The (0001) surface of SnO2 [P3221] (6.4 Å film) was studied in DFT (PBE), where its computed band-gap energy equals 1.48 eV. In the lab, bulk SnO2 (P42/mnm) shows a band gap of 3.6 eV (bulk).